Calculated properties

compound & symmetry & functional & calculated band gap E$_g$ [eV] \\
\hline
C$_8$H$_{10}$O$_4$ & No. 2 & r2SCAN+rVV10 & 2.54 \\
AgF$_6$U & No. 132 & HSE06 hybrid DFT & 3.75 \\
AsBiNa$_2$Se$_4$ & No. 10 & HSE06 hybrid DFT & 1.24 \\
MoFeAl & I4mm & r2SCAN meta-GGA & 0.00 \\